rhombohedral RuNiF<sub>6</sub> in R-3 was studied in DFT (r2SCAN), where its density ρ equals 4.735 g cm⁻³, its average nearest-neighbor distance ⟨d<sub>NN</sub>⟩ equals 1.938 angstrom, its lattice constant a equals 4.938 angstrom, its lattice constant c equals 13.64 angstrom and its mean distance d<sub>avg</sub> of the 6 nearest atoms from the Ru site equals 1.932 angstrom.